DFT results

crystal	case	functional	remark	result
Au on Si's site near the interface of SiO2 on Si0.75Ge0.25(001) strained to Si	3.6 Å into the Si0.75Ge0.25 from interface 1	TASK	one site in one model	Fermi level position above the Si0.75Ge0.25 VBM where the stable charge state changes between 0 and -1 0.01 eV
Pt_Si associated with H near the HfO2/SiO2/Si0.75Ge0.25(001) interface, Si0.75Ge0.25 strained to Si	3.1 Å into the Si0.75Ge0.25 from interface 1, the upper (001) face of Si0.75Ge0.25 against SiO2	HISS	one site in one model; one charge is only metastable; not checked against measurements	Fermi level position above the Si0.75Ge0.25 VBM where the stable charge state changes between -1 and -2 1.39 eV
In on Si's site with added H near the interface of pseudomorphic Si0.75Ge0.25 on Si(001)	3.4 Å into the Si0.75Ge0.25 from interface 1	HISS	one site in one model; one charge is only metastable; the passivant doesn't stay bonded at the defect; the same calculation in HSE06 missed its lab check	Fermi level position above the Si0.75Ge0.25 VBM where the stable charge state changes between 0 and -2 1.49 eV